DFT results

Calculations on Cd2PtO4 (Pbam) with r2SCAN shifted to the HSE06 gap yield a long-wavelength index of refraction of 2.37, a high-frequency dielectric constant of 5.62, a refractive index at a wavelength of 589 nm of 2.49, an optical birefringence (λ → ∞) of 0.108, a birefringence at 589 nm of 0.120 and a direct absorption edge (α = 1 μm⁻¹) of 3.29 eV. With r2SCAN+U, we obtain for KBaFeO3 (Cmce, orthorhombic) an average Bader volume per K atom of 20.4 Å^3, an average Bader volume per Ba atom of 24.9 Å^3, an average Bader volume per Fe atom of 9.7 Å^3 and an average Bader volume per O atom of 17.5 Å^3.